First-principles data

SnGe3Si6 (Imm2, orthorhombic) was studied in r²SCAN (remark: doubtful: the gap is so narrow that the bands may be inverted), where its conduction-band effective mass equals 0.27 m_e. Sr10N4SeS3 (P1, triclinic) was studied in r²SCAN, where its conduction-band effective mass equals 0.31 m_e. C5FeO5 (C2/c) (at 3 GPa) was studied in TASK, where its conduction-band effective mass equals 3.73 m_e. RbY2TlSe4 (P-6m2) (+2% biaxial strain in the (11-20) plane) was studied in HSE (remark: doubtful), where its conduction-band effective mass equals 0.80 m_e. Within r²SCAN, BaSBr (Immm, orthorhombic) is found to have a conduction-band effective mass of 0.87 m_e. indium gallium aluminum phosphide (In3Ga4AlP8) (Pm, monoclinic) was studied in DFT-LDA, where its conduction-band effective mass equals 0.11 m_e. C2N2S (Pbca, orthorhombic) was studied in rVV10, where its conduction-band effective mass equals 1.69 m_e. 2H-LiTaSe2 (P63/mmc) was studied in optB88-vdW, where its conduction-band effective mass equals 0.49 m_e. Within rev-vdW-DF2, CdI2-type silicon(IV) sulfide (P-3m1, trigonal) (+4.5% [0001]/[11-20] shear strain) (remark: doubtful) is found to have a conduction-band effective mass of 0.38 m_e. Within HSE, Rb4Te3Se (Pm, monoclinic) ((001) in-plane biaxial strain of +3%, no out-of-plane cell relaxation) is found to have a conduction-band effective mass of 0.73 m_e. Within r²SCAN, SrPb2SnTe4 (P4/mmm) (+2.25% shear strain between [110] and [001]) is found to have a conduction-band effective mass of 0.16 m_e. Within vdW-DF-C09, CsTaI6 (C2/m) (remark: doubtful) is found to have a conduction-band effective mass of 0.77 m_e. Within rev-vdW-DF2, hafnium platinum sulfide (Hf2PtS6) (R-3, rhombohedral) is found to have a conduction-band effective mass of 0.86 m_e. Bi2WO6 (C2/m) (-4.5% uniaxial strain along [010], other dimensions held) was studied in r²SCAN, where its conduction-band effective mass equals 1.46 m_e. lithium tin chloride (LiSn2Cl5) (P1, triclinic) was studied in DFT-LDA, where its conduction-band effective mass equals 0.65 m_e. Within GGA-PBEsol, trigonal Ge2Bi2Te5 (biaxially strained by -2.4% in the (0001) plane) is found to have a conduction-band effective mass of 0.16 m_e.